Simulation summary

reaction chd* → cyclo[CH2CHCHCHCHCH]* + H* on Si-terminated tetragonal WSi2(112), chd: 1,3-cyclohexadiene
functional: RPBE//rev-vdW-DF2
activation energy from the adsorbed reactant: 1.23 eV
apparent activation energy relative to the gas-phase reactant: 0.25 eV

reaction iPr-amd* → CH3CH(CH2)NC(CH3)NCH(CH3)CH3* + H* on Al-terminated θ-CuAl2(001), iPr-amd: N,N'-diisopropylacetamidinate
functional: rev-vdW-DF2
remark: this method missed its lab check
activation energy from the adsorbed reactant: 1.39 eV

dissociation of adsorbed SiCl$_{2}$I into adsorbed SiCl$_{2}$ and I on the Co/Si-terminated CoSi(100) surface
functional: optB88-vdW//rev-vdW-DF2
remark: the same calculation in rev-vdW-DF2 missed its lab check; the top lies below the separated reactants or products
activation energy from the adsorbed reactant: 0.11 eV

the reaction Ru(OH)F4* → RuOF4* + H* on Ru(0001)
functional: RPBE//rev-vdW-DF2
activation energy from the adsorbed reactant: 0.98 eV